Compound, Space group, System, Theory, Remark, Result
alpha-quartz silica, "P3221, #154", "(As_Si–Al_Si) defect complex, charge +1, spin 1/2, about C1 symmetry, nucleus: O with 1 Si at 1.61 Å and 1 Al at 1.70 Å, 2.72 Å from the atom with the most spin", r²SCAN on HSE06 geometries, "HSE06, which gave the structure, may spread the hole too far; in a test radical the isotropic part was over 25% off the all-electron value", isotropic ¹⁷O hyperfine constant A_iso -19.5 MHz; ¹⁷O anisotropic hfi parameter (A∥ − a)/2 -22.5 MHz
gas-phase reaction AuMe3(PMe3) + HF → AuMe2F(PMe3) + CH4, -, -, ωB97M(2)//PBE0-D3(BJ), not checked against measurements, ΔH(298 K) of reaction -62.3 kJ mol⁻¹
the gas-phase reaction Ir(MeCp)(C4H6) → Ir(MeCp) + butadiene, -, C4H6: butadiene, a collision-limit estimate on ωB97M-V//PBE0-D3(BJ), not checked against measurements, "log10(k∞,max/s⁻¹) at 200 °C -28.8; log10(k∞,max/s⁻¹) at 300 °C -20.1; log10(k∞,max/s⁻¹) at 400 °C -13.9"
β-gallium(III) oxide, "C2/m, #12", "C_O defect, threefold-coordinated O site (two tetrahedral Ga neighbors), +4 charge state, C relaxed off-site, resembling an interstitial-vacancy pair", DFT (r2SCAN), "rough, as a distortion around the defect is nearly unstable", on-site spring constant k_min of carbon in the most compliant direction 11.3 eV/Å²; on-site force constant of C along the intermediate principal axis 39.5 eV/Å²; largest eigenvalue of the on-site force-constant matrix of C 63.1 eV/Å²
"hydroxylated monoclinic HfO2(-111), with 2.3 terminal OH and 2.3 bridging OH per nm²", -, "reaction O-HfI3* + H2O → O-HfI2(OH)* + HI (co-reactant's ligand exchange; following O-H* + HfI4 → O-HfI3* + HI; the grafted Hf is bonded to two O and one OH of the surface), 1.31 nm² cell", r²SCAN+rVV10, this method missed its lab check on barriers; the barrier may be largely the molecule's release from another site, "energy barrier measured from the adsorbed state 1.43 eV; ΔETS with reactants at infinite separation as reference -0.32 eV; Eb,rev from an intermediate state 0.34 eV; ΔE‡_overall, largest rise from any state to a subsequent one, desorption step included 1.94 eV"
isolated neutral Ca–Br diatomic system, -, "μ < 0 if Br is δ−, lowest-energy electronic solution found", scalar-relativistic r²SCAN, -, μ at 2 Å separation -2.12 D; μ at 2.2 Å separation -2.56 D
V_O–H complex near the a-HfO2/a-InGa3Zn2O8 interface, -, 0.7 angstroms inside the InGa3Zn2O8 (amorphous) from interface 1, HISS, one site in one model; a nearby site is lower; a lower state of another sort isn't counted; a lower structure may be missing; the passivant doesn't stay bonded at the defect; its depth differs with its charge; not checked against measurements, "passivation reaction energy at the midgap Fermi level of amorphous InGa3Zn2O8, chemical potential set by H2 molecules (negative if exothermic) -2.39 eV"
aqueous cleavage of the Si-Si bond of Si(OH)-Si under the dimer of a nine-atom cage cut from Si(100) and capped with H (a cluster model of silicon) by F⁻, -, "associative pathway, 3 additional explicit waters, etchant concentration 1 mol/L", ωB97M-V/C-PCM//B3LYP-D4, this method missed its lab check, Gibbs free energy of the product complex relative to the separated reactants at 25 °C -58.5 kJ mol⁻¹
amorphous form of In2O3, -, "In atom (bonded to 6 O at 2.14 to 2.30 Å), defect-free, melt-quenched sample 1", HSE06 on r²SCAN geometries, "such values missed their lab check, which had only other elements; a learned potential made the glass", quadrupole coupling constant C_Q of ¹¹⁵In -176 MHz
Y2Au2In, "P4/mbm, #127", DFT-r2SCAN optimised crystal structure, PBEsol + Boltzmann transport with a constant relaxation time, the same calculation in r2SCAN missed its lab check on Hall coefficients for a constant mean free path; the mean Hall coefficient's sign depends on the scattering that is assumed; so anisotropic that a polycrystal's value can lie far from the mean, "ordinary RH (B ∥ a, B → 0, 295 K) -0.794 ×10⁻¹⁰ m³/C; RH (ordinary, B → 0, B ∥ c, T = 295 K, negative if electron-like) -2.21 ×10⁻¹⁰ m³/C; ordinary RH at 295 K (low-field limit, directional average, negative if electron-like) -1.27 ×10⁻¹⁰ m³/C"
H_i in a-In-Ga-Zn-O (In:Ga:Zn = 1:1:2), -, "q = -1, d(H–Zn) = 1.77 Å, d(H–In) = 1.80 Å, d_min(H···O) = 2.60 Å", DFT (r2SCAN), a learned potential made the glass; this method's wavenumbers just missed their lab check, highest harmonic vibrational frequency of H 1671 cm⁻¹; Bader charge of H -0.42 e
B-doped wurtzite GaN with B on 4.17% of cation sites, -, "ε = +3% (biaxial), (0001) film, Ga46B2N48 SQS supercell, collective wurtzite-to-wurtzite inversion via the layered-hexagonal geometry", r²SCAN+rVV10, this method missed its lab check; real films switch at far lower fields, "intrinsic switching field from the maximum slope of the energy path, forward 35.9 MV/cm; Ec,int from the path's maximum slope, backward direction 36.0 MV/cm"
diamond cubic Si, Fd-3m, "Pd on Si's site, in its lowest form at each charge", hybrid DFT (HSE06), the spin is unsure; a charge isn't stable at this strain, "change in defect formation energy at -2% biaxial strain in the (001) plane, most favorable orientation, charge state -1, Fermi level at the VBM -374 meV"
"adsorption structure of NH3 on bare, non-hydroxylated β-Mo2N(001)", -, "undissociated, 0.69 molecules/nm²", RPBE, "the same calculation in r2SCAN+rVV10 missed its lab check; the surface is metastable, as it has a lower form", "adsorption energy, negative when adsorption is favourable -0.72 eV"
IGZO, "P2/m, #10", "(H_i–Sn_Ga) defect complex, ordered cation arrangement, net magnetization 1 μB (q = +1), 0 μB (q = 0), local-minimum rather than ground-state structure for q = 0", HISS, one charge is never the lowest (negative U); the pair isn't bound at some charges; this method missed its lab check, E(+/0) - E_VBM 3.15 eV; donor ionization energy (+/0) 0.89 eV
T-phase (P42/nmc) Hf0.5Zr0.5O2 (110) film with 4 layers of metal ions and vacuum on both sides, -, "indexed using lattice parameters 3.6, 3.6 and 5.2 Å, alternating planes of hafnium and zirconium, uptake of 2 H2O per 26 Å² cell on each face", one-shot HSE06 on r²SCAN+rVV10 orbitals and geometries, this method missed its lab check; sensitive to the arrangement of H; the k-mesh can miss a band edge, bulk-referenced ionization potential (average of the two surfaces) 6.62 eV